Simulation summary

## H/Si(001)-(2×1), H-covered everywhere but the reaction site, reaction CH3* + H* → CH4(g) (recombinative desorption) at facing atoms of two dimer rows (Ge-CH3 and Ge-H), periodic surface cell, 2.36 nm²
transition-state theory on rev-vdW-DF2//r²SCAN+rVV10 results
remark: r2SCAN+rVV10 missed its lab check on barriers; a state with two lone dangling bonds may have a lower, spin-polarized form
log10[k(400 °C)/s⁻¹], starting from the first state of the path: -1.8
log10[k(600 °C)/s⁻¹], starting from the first state of the path: 1.6
log10[k(800 °C)/s⁻¹], starting from the first state of the path: 3.8
log10[k(1000 °C)/s⁻¹], starting from the first state of the path: 5.3

## NH2-functionalized Si(100)-(2×1) with one NH2/H pair on each dimer, identically oriented throughout the row, reaction NH2* + aniline → NHPh* + NH3 (surface group's replacement), slab area 1.18 nm² per cell
transition-state theory on rev-vdW-DF2//r²SCAN+rVV10 results
remark: not checked against measurements
base-10 logarithm of the forward reaction rate constant (s⁻¹) from the adsorbed complex at 100 °C: -4.2
base-10 logarithm of the forward reaction rate constant (s⁻¹) from the adsorbed complex at 200 °C: -0.8
base-10 logarithm of the forward reaction rate constant (s⁻¹) from the adsorbed complex at 300 °C: 1.5
base-10 logarithm of the forward reaction rate constant (s⁻¹) from the adsorbed complex at 400 °C: 3.0

## alpha-cristobalite SiO2 (101) surface, single silanol coverage 4.9 /nm², reaction O-Zr(C5H5)(NMe2)2* → O-Zr(C5H5)(NMeCH2)* + HNMe2 (hydrogen transfer between ligands; following O-H* + ZrCp(NMe2)3 → O-Zr(C5H5)(NMe2)2* + HNMe2; the grafted Zr is bonded to one O of the surface), periodic surface cell, 1.63 nm²
transition-state theory on rev-vdW-DF2//r²SCAN+rVV10 results
remark: not checked against measurements
log10(k/s⁻¹) at 100 °C: -4.7
log10(k/s⁻¹) at 200 °C: -1.0
log10(k/s⁻¹) at 300 °C: 1.5
log10(k/s⁻¹) at 400 °C: 3.2

## β-phase Si3N4(0001) with surface group densities of 6.0 nm⁻² (NH2) and 6.0 nm⁻² (NH), reaction N-H* + Ti(OiPr)4 → N-Ti(OiPr)3* + iPrOH (first ligand exchange), periodic surface cell, 1.50 nm²
transition-state theory on ωB97M-V//r²SCAN+rVV10 results
remark: r2SCAN+rVV10 missed its lab check on barriers; the products lie above the transition state
log10 of the surface reaction rate constant in s⁻¹, starting from the adsorbed state, at 100 °C: 2.6
log10 of the surface reaction rate constant in s⁻¹, starting from the adsorbed state, at 200 °C: 4.7
log10 of the surface reaction rate constant in s⁻¹, starting from the adsorbed state, at 300 °C: 6.1
log10 of the surface reaction rate constant in s⁻¹, starting from the adsorbed state, at 400 °C: 7.1